| Crystal | Space group | Method | Remark | Result | experiment |
|---|---|---|---|---|---|
| In(001) grown on CuTe(001) | - | r2SCAN+rVV10 | - | work of separation 0.432 J/m²; shortest distance across 3.16 Å; contact potential -0.518 eV | - |
| Al(100)/1L PtSe$_{2}$ junction | - | r2SCAN+rVV10 with HSE06 band edges | this method failed a lab check: a barrier's change between two contacts, against spectra | electron barrier 0.939 eV; hole barrier 0.802 eV | - |
| RuP$_{2}$(010) deposited on CuGaSe$_{2}$(103) | - | r2SCAN+rVV10 with HSE06 band edges | - | valence offset (film less substrate) -0.487 eV; conduction offset (film less substrate) -0.805 eV | - |
| FeCo(110) contact on SnO$_{2}$(100) | - | r2SCAN+rVV10 with HSE06 band edges | this method failed a lab check: a barrier's change between two metals on one substrate | electron barrier -0.346 eV; hole barrier 3.20 eV | - |
| rock salt hafnium nitride | #225 | r²SCAN | - | formation energy -1.92 eV/atom | formation enthalpy = -369.4 kJ/mol (NaCl type) |
| cubic CdSe(110) grown on Rb$_{2}$O(111) | - | r2SCAN+rVV10 | - | work of separation 0.306 J/m²; shortest distance across 3.50 Å; interface dipole 2.50 eV | - |
| Na$_{2}$HgO$_{2}$(110) grown on CuInS$_{2}$(110) | - | r2SCAN+rVV10 | - | work of separation 0.680 J/m²; shortest distance across 2.12 Å; interface dipole -1.96 eV | - |
| Gd$_{2}$BiO$_{2}$(001) contact on OsSb$_{2}$(010) | - | r2SCAN+rVV10 with HSE06 band edges | this method failed a lab check: a barrier's change between two metals on one substrate; 4f levels left out | electron barrier 0.151 eV; hole barrier 0.734 eV | - |
| WSi2N4 on WSTe | - | r2SCAN+rVV10 with HSE06 band edges | this method failed a lab check: barrier for holes | hole barrier from the lower sheet into the upper 1.13 eV | - |
| tetragonal GeO$_{2}$(100) grown on NaCl(100) | - | r2SCAN+rVV10 | - | work of separation 0.201 J/m²; shortest distance across 2.80 Å; interface dipole -0.00897 eV | - |
| I-42d CuAlSe2(110) on I-42d CuGaS2(110) | - | r2SCAN+rVV10 with HSE06 band edges | - | valence offset (film less substrate) 0.139 eV; conduction offset (film less substrate) 0.265 eV | - |
| interface between Ta(110) and rock salt-type MgO(110) | - | r2SCAN+rVV10 with HSE06 band edges | - | electron barrier 2.39 eV | - |